Calculated properties

rhombohedral In₂SnSb (R3m) was studied in PBEsol, where its formation energy equals 0.1 eV/atom.

Within PBEsol, tetragonal NbRuAl₂ (P4/mmm) is found to have an elastic constant C13 of 130.1 GPa, an elastic constant C33 of 245.8 GPa, an elastic constant C44 of 122.2 GPa, a Drude plasma energy (mean over directions) of 5.467 eV, a Drude plasma energy (in the basal plane) of 5.483 eV and a Drude plasma energy (along c) of 5.436 eV.